First-principles data

SnPd6Zr [P4/mmm] was studied in r²SCAN, where its colour parameter L* equals 83, its CIE a* equals -4, its CIELAB b* (+ yellow, − blue) equals -1 and its metric chroma C*_ab equals 4.